KF (P6_3/mmc) by r2SCAN -> net magnetic moment μ 0.00 μ_B/atom
CoNi4Pd4 (I4/mmm) by r2SCAN -> net magnetic moment μ 0.74 μ_B/atom
NaAsSe2 (Cc) by r²SCAN+rVV10 -> net magnetic moment μ 0.00 μ_B/atom
C14H3F4 (P-6) by r2SCAN -> net magnetic moment μ 0.00 μ_B/atom
Mo2Be2C3 (P6_3/mmc) by r2SCAN -> net magnetic moment μ 0.00 μ_B/atom
TmBi2O4I (P4/mmm) by r²SCAN+rVV10 (remark: 4f moments left out) -> net magnetic moment μ 0.00 μ_B/atom
LiFe2Ga2RhO8 (P4_32_12) by r²SCAN+U -> net magnetic moment μ 0.00 μ_B/atom
AlNbO3 (Pmn2_1) by r2SCAN -> net magnetic moment μ 0.00 μ_B/atom
Sc5ZrN6 (C2/m) by r2SCAN -> net magnetic moment μ 0.00 μ_B/atom
RbVWO6 (Cc) by r2SCAN -> net magnetic moment μ 0.00 μ_B/atom
KBaSnNbO6 (F-43m) by r2SCAN -> net magnetic moment μ 0.00 μ_B/atom
inverse spinel MgGa2O4 (Imma) by r2SCAN -> net magnetic moment μ 0.00 μ_B/atom
Sr7LaBi6Br2 (Cm) by r²SCAN+rVV10 -> net magnetic moment μ 0.00 μ_B/atom
PbCu2SiSe4 (P3_121) by r²SCANh -> net magnetic moment μ 0.00 μ_B/atom
RaNiO3 (P4mm) by r2SCAN -> net magnetic moment μ 0.00 μ_B/atom
Ca3Sc4O8 (P4_332) by r2SCAN -> net magnetic moment μ 0.00 μ_B/atom
YCd2ZnP3 (P6_3/mmc) by PBEsol -> net magnetic moment μ 0.00 μ_B/atom
NaCu3S2 (R-3m) by r²SCAN+rVV10 -> net magnetic moment μ 0.00 μ_B/atom
PdPtS2 (Pmna) by r2SCAN -> net magnetic moment μ 0.00 μ_B/atom
Ba2Sr2Ga3Al3O12Te (P23) by r2SCAN -> net magnetic moment μ 0.00 μ_B/atom
HfOS (P2_13) by HSE06 -> net magnetic moment μ 0.00 μ_B/atom
Zn2HfTiN4 (Pm) by r2SCAN -> net magnetic moment μ 0.00 μ_B/atom
TiNiZn2 (F-43m) by r2SCAN -> net magnetic moment μ 0.00 μ_B/atom
Ba2N (R-3m) by optB86b-vdW -> net magnetic moment μ 0.00 μ_B/atom